DFT results

compound	case	functional	remark	core-level Ga 2p binding-energy shift (relative to its element's mean in the defect-free film) [eV]
amorphous InGaZnO4 (cooled at 3 K/ps)	Ga atom (neighbours O at 1.88, 1.89, 1.92, 1.98 and 2.08 Å; nearest metal Zn at 2.87 Å), defect-free, quenched sample 1	LAK ΔSCF on r²SCAN geometries	not checked against measurements; a learned potential made the glass	0.04